{"formula": "anhydrous sodium sulfate (V)", "case": "(0 0 1) surface plane, 9.4 Å thick film", "xc": "DFT (LDA)", "theoretical smallest direct gap [eV]": 4.384}
{"formula": "PtPdSe4", "sg": "P21/c", "xc": "DFT-PBEsol", "remark": "doubtful: the gap is so narrow that the bands may be crossed or inverted", "theoretical smallest direct gap [eV]": 0.461}